{"compound": "SnBi2Te", "space_group": "No. 129", "method": "r2SCAN+rVV10", "number of electrons in occupied 5s states per Sn atom": 1.9, "centre of gravity of the occupied Sn 5s states with respect to the Fermi energy [eV]": -6.46, "number of electrons in occupied 5p states per Sn atom": 2.0, "number of electrons in occupied 6s states per Bi atom": 1.9, "centre of gravity of the occupied Bi 6s states with respect to the Fermi energy [eV]": -10.87, "number of electrons in occupied 6p states per Bi atom": 3.1}
{"compound": "Cu3Ga", "space_group": "No. 194", "method": "DFT (r2SCAN)", "DOS at the Fermi level [per eV per atom]": 0.30}
{"compound": "Y2CoAl", "space_group": "No. 123", "method": "DFT (r2SCAN)", "mean atoms-in-molecules (AIM) charge on Y [e]": 1.42, "mean atoms-in-molecules (AIM) charge on Co [e]": -1.53, "mean atoms-in-molecules (AIM) charge on Al [e]": -1.31}
{"compound": "Y6Ni2Al", "space_group": "No. 71", "method": "DFT (r2SCAN)", "R(450 nm) [%]": 50, "R(550 nm) [%]": 53, "R(633 nm) [%]": 57, "R(650 nm) [%]": 57}
{"compound": "Hf3Mn2Ga4", "space_group": "No. 12", "method": "DFT (r2SCAN)", "mean atoms-in-molecules (AIM) charge on Hf [e]": 1.27, "mean atoms-in-molecules (AIM) charge on Mn [e]": -0.15, "mean atoms-in-molecules (AIM) charge on Ga [e]": -0.87}
{"compound": "Ba2Pt3CuGe4", "space_group": "P-4m2", "method": "DFT (r2SCAN)", "mean atoms-in-molecules (AIM) charge on Ba [e]": 1.28, "mean atoms-in-molecules (AIM) charge on Pt [e]": -1.04, "mean atoms-in-molecules (AIM) charge on Cu [e]": -0.05, "mean atoms-in-molecules (AIM) charge on Ge [e]": 0.15}
{"compound": "antiperovskite Sr3SnO", "space_group": "No. 221", "method": "hybrid DFT (HSE06)", "theoretical direct gap Eg^dir [eV]": 0.16, "theoretical Eg (with SOC) [eV]": 0.00}
{"compound": "moschelite (mercury(I) iodide)", "space_group": "No. 139", "method": "r2SCAN+rVV10 shifted to the HSE06 gap", "RI at 589 nm (polarization ⊥ c)": 2.56, "RI at 589 nm (along c)": 4.19}
{"compound": "RaYAgS3", "space_group": "C2/m", "method": "r2SCAN+rVV10", "ΔHf [eV per atom]": -1.85}
{"compound": "Ba5Bi3F", "space_group": "No. 140", "method": "r2SCAN + SOC", "valence-band spin splitting [meV]": 0.00, "spin-splitting parameter α of the valence band [eV Å]": 0.00, "spin splitting of the conduction band [meV]": 0.00, "spin-splitting parameter α of the conduction band [eV Å]": 0.00}
{"compound": "Na4Cu(P3O9)2·4H2O", "space_group": "No. 2", "method": "r2SCAN+U", "average QTAIM atomic volume of Na [Å^3]": 8.7, "average QTAIM atomic volume of Cu [Å^3]": 9.1, "average QTAIM atomic volume of H [Å^3]": 1.8, "average QTAIM atomic volume of P [Å^3]": 2.9, "average QTAIM atomic volume of O [Å^3]": 16.6}
{"compound": "HfTi4Cu", "space_group": "No. 123", "method": "DFT (r2SCAN)", "R(450 nm) [%]": 47, "R(550 nm) [%]": 58, "R(633 nm) [%]": 61, "R(650 nm) [%]": 62}
{"compound": "C5H8N2O", "space_group": "No. 2", "method": "r2SCAN+rVV10 shifted to the HSE06 gap", "optical absorption edge at 1 μm⁻¹ (direct transitions only) [eV]": 6.64, "theoretical excess of the optical onset over the energy gap [eV]": 0.14, "optical absorption edge at 10 μm⁻¹ (direct transitions only) [eV]": 7.10, "linear absorption coefficient (direct transitions, 589 nm) [per μm]": 0.00, "maximum theoretical PV efficiency for a 0.5-micrometer-thick absorber (direct absorption only) [%]": 0.0}
{"compound": "K3BiO4", "space_group": "No. 2", "method": "r2SCAN + SOC", "valence-band spin splitting [meV]": 0.00, "spin-splitting parameter α of the valence band [eV Å]": 0.00, "spin splitting of the conduction band [meV]": 0.00, "spin-splitting parameter α of the conduction band [eV Å]": 0.00}
{"compound": "MgRhPdSb", "space_group": "No. 216", "method": "DFT (r2SCAN)", "color coordinate L*": 67, "a* value": -3, "colour coordinate b*": -9, "C*": 9}
{"compound": "diindium pentatelluride(I)", "space_group": "No. 9", "method": "r2SCAN+rVV10", "electron effective mass [m₀]": 0.32}